Calculated properties

With HSE06 ΔSCF on r²SCAN+rVV10 geometries, we obtain for a C atom (in a molecule with no bond to the surface; bonded to 3 H and O; one of 3 alike) of intact adsorbed SiPh(OMe)3 on am-SiO$_2$ with a surface OH concentration of 4.1 per nm² (coverage = 0.69/nm2) (remark: not checked against measurements; one small patch, and a learned potential made the glass; the surface is metastable, as it has a lower form) a core-level C 1s binding-energy shift (relative to C bonded to 3 H and O in gaseous SiPh(OMe)3) of 0.09 eV.

Calculations on a C atom (bonded to H and 2 C, and to Rh of the surface; C-C 1.44 to 1.46 Å, C-surface Rh 2.20 Å) of intact adsorbed Ru(EtCp)2 on bare (111)-oriented rhodium surface (coverage = 1.01/nm2) with RPBE ΔSCF on r²SCAN+rVV10 geometries (remark: not checked against measurements; partly dissociated, with a bond stretched by over 18%) yield a C 1s BE shift from Ru(EtCp)2 vapor (reference atom: C bonded to H, 2 C and Ru, with heavy neighbors at 1.43, 1.43 and 2.18 Å), with the work function of the surface before adsorption added of -0.80 eV.

With PBEsol ΔSCF on r²SCAN+rVV10 geometries, we obtain for a C atom (in CH3O3S; bonded to 3 H and S) of the adsorbed product of the step OH* + MeSO3H → O3SMe* + H2O on hydroxylated monoclinic HfO2(-111), with 2.3 terminal OH and 2.3 bridging OH per nm² (coverage 0.76 per nm²) (remark: not checked against measurements; the product may have lower forms) an E$_B$(C 1s) − E$_B$(C 1s, C bonded to 3 H and S in gas-phase MeSO3H) of -0.89 eV.

Calculations on a C atom (in C5HF6O2; bonded to H and 2 C) of reacted hexafluoroacetylacetone (enol) (split into C5HF6O2 (on Ga) and H (on O)) on am-InGaZnO$_4$ with a surface OH concentration of 6.9 per nm² (coverage = 0.86/nm2) with HSE06 ΔSCF on r²SCAN+rVV10 geometries (remark: not checked against measurements; one small patch, and a learned potential made the glass; the surface is metastable, as it has a lower form; other products may be lower; less sure, as electrons probably drifted into a level that the hole pulls down) yield a C 1s core-level shift relative to C bonded to H and 2 C in gas-phase Hhfac of -1.62 eV.

With RPBE ΔSCF on r²SCAN+rVV10 geometries, we obtain for a C atom (bonded to 3 H and C; one of 2 alike) of intact adsorbed iPrOH on clean NiSi(010) (Pnma setting, b the shortest axis) (coverage = 0.89/nm2) (remark: not checked against measurements; the thin slab distorts; the surface is metastable, as it has a lower form; the hole is probably overscreened in this small cell) a core-level C 1s binding-energy shift (relative to C bonded to 3 H and C in gaseous iPrOH, after adding the adsorbate-free surface's work function) of -0.45 eV.

Calculations on a C atom (bonded to 1 C at 1.67 Å and 3 Si at 1.93 to 1.94 Å; bonded to the added C; 5.9 Å into the 4H-SiC from the interface at the C face (000-1) of 4H-SiC) at C on Si's site (charge 0; 6.4 Å into the 4H-SiC from the interface at the C face (000-1) of 4H-SiC) in a stack of SiO2 on the polar faces of 4H-SiC with PBEsol ΔSCF on HSE06 geometries (remark: atoms' shifts narrowly missed their lab check; one small model of the interface) yield a C 1s core-level shift relative to the mean binding energy inside defect-free 4H-SiC of 0.64 eV, an initial-state (IS) core-level shift ΔE$_{IS}$ of C 1s, with the mean binding energy inside defect-free 4H-SiC taken as zero of 0.77 eV and a final-state (FS) part of the carbon 1s photoemission line shift from the interior average of the 4H-SiC in the absence of the defect of -0.13 eV.

With RPBE ΔSCF on r²SCAN+rVV10 geometries, we obtain for a C atom (bonded to 3 H and O; one of 4 alike) of intact adsorbed Hf(OMe)4 on bare TiN(100) (coverage 0.86 per nm²) (remark: not checked against measurements) a core-level C 1s binding-energy shift (relative to C bonded to 3 H and O in gaseous Hf(OMe)4, after adding the adsorbate-free surface's work function) of -2.09 eV.

Calculations on a C atom (bonded to 3 H and Al; one of 2 alike) of intact adsorbed AlHMe2 on hydroxylated α-Al$_2$O$_3$(0001) surface with 15.3 bridging OH groups per nm² (coverage = 0.73/nm2) with PBEsol ΔSCF on r²SCAN+rVV10 geometries (remark: not checked against measurements) yield a core-level C 1s binding-energy shift (relative to C bonded to 3 H and Al in gaseous AlHMe2) of -2.04 eV.

With PBEsol ΔSCF on r²SCAN+rVV10 geometries, we obtain for a C atom (in C14H17Ru; bonded to H, 2 C and Ru; one of 4 alike) of reacted Ru(EtCp)2 (split into C14H17Ru (on Al and Ru) and H (on Ru)) on bare RuAl(110) (coverage 1.00 per nm²) (remark: not checked against measurements; other products may be lower) a C 1s BE shift from Ru(EtCp)2 vapor (reference atom: C bonded to H, 2 C and Ru, with heavy neighbors at 1.43, 1.43 and 2.18 Å), with the work function of the surface before adsorption added of -0.87 eV.

Calculations on a C atom (in C2H5; bonded to 3 H and C) of reacted C2H4 (turned into C2H5 (with H from the slab, on Si)) on H-terminated Si$_{0.5}$Ge$_{0.5}$(100)-(2×1) (one H per dimer atom) (coverage = 0.82/nm2) with HSE06 ΔSCF on r²SCAN+rVV10 geometries (remark: not checked against measurements; one random arrangement of the alloy; other products may be lower) yield a C 1s core-level shift (CLS) from the line of C with bonds to 2 H and to C in gas-phase C$_2$H$_4$ of -1.45 eV.

Calculations on a C atom (bonded to 3 H and Pt; C-Pt 2.03 Å; one of 2 alike) of intact adsorbed Pt(MeCp)Me3 on bare (111)-oriented iridium surface (coverage = 0.98/nm2) with PBEsol ΔSCF on r²SCAN+rVV10 geometries (remark: not checked against measurements; a charge-transfer final state, so the main line may lie higher) yield a ΔBE(C 1s) vs. C bonded to 3 H and Pt in MeCpPtMe3(g), after adding the work function Φ of the adsorbate-free surface of 0.59 eV.

Calculations on a C atom (bonded to H and 2 C) of intact adsorbed HfCp2Me2 on bare Mo(110) (coverage 0.89 per nm²) with RPBE ΔSCF on r²SCAN+rVV10 geometries (remark: not checked against measurements; partly dissociated, with a bond stretched by over 18%; at best metastable, as a reacted form is lower) yield a core-level C 1s binding-energy shift (relative to C bonded to H, 2 C and Hf in gaseous HfCp2Me2, after adding the adsorbate-free surface's work function) of -1.47 eV.